r2SCAN meta-GGA run on Y4C5 (space group No. 55), dilute P impurity finished: C-site substitutional solution enthalpy of P = -2.52 eV, E_sol(P_C) at the solubility limit = 0.89 eV, misfit volume of substitutional phosphorus on the carbon sublattice = 8.7 Å3
r2SCAN meta-GGA run on rock salt NbC (space group No. 225), dilute P impurity finished: C-site substitutional solution enthalpy of P = 1.47 eV, E_sol(P_C) at the solubility limit = 2.50 eV, misfit volume of substitutional phosphorus on the carbon sublattice = 10.2 Å3
r2SCAN meta-GGA run on TiMoC2 (space group No. 166), dilute P impurity finished: C-site substitutional solution enthalpy of P = 0.69 eV, E_sol(P_C) at the solubility limit = 2.04 eV, misfit volume of substitutional phosphorus on the carbon sublattice = 11.4 Å3
r2SCAN meta-GGA run on Nb2C (space group No. 164), dilute P impurity finished: C-site substitutional solution enthalpy of P = -0.62 eV, E_sol(P_C) at the solubility limit = 2.17 eV, misfit volume of substitutional phosphorus on the carbon sublattice = 9.0 Å3
r2SCAN meta-GGA run on Zr2V2C3 (space group C2/m), dilute P solute finished: C-site substitutional solution enthalpy of P = -0.41 eV, E_sol(P_C) at the solubility limit = 2.21 eV, misfit volume of substitutional phosphorus on the carbon sublattice = 9.1 Å3
r2SCAN meta-GGA run on Hf4NbC5 (space group No. 166), dilute P impurity finished: C-site substitutional solution enthalpy of P = 0.50 eV, E_sol(P_C) at the solubility limit = 1.71 eV, misfit volume of substitutional phosphorus on the carbon sublattice = 10.1 Å3